DFT results

At the PBE0-D3(BJ) level, the gas-phase reaction SbMe2(OiPr) → SbMe2 + OiPr shows a Sb-O internuclear distance to the outgoing ligand in the undissociated reactant of 1.979 angstrom, a total Wiberg-Mayer bond index to the leaving ligand of 0.73, an inverse compliance constant of the breaking bond of 293 N/m, a q_Bader(leaving ligand) in the reactant of -0.64 e and an electronic dissociation energy to frozen fragments of 299 kJ/mol.